DFT results

At the r2SCAN with HSE06 band edges level, a F-for-Se substitution (F_{Se}) in ordered MgSe₀.₅S₀.₅ (R3̄m, #166) (under the most favorable growth conditions for the defect) shows a defect formation energy ΔH_D,q (q = +1, E_F = E_V) of -1.13 eV, a defect formation energy ΔH_D,q (q = 0, E_F = E_V) of 1.74 eV and a defect formation energy ΔH_D,q (q = -1, E_F = E_V) of 4.85 eV.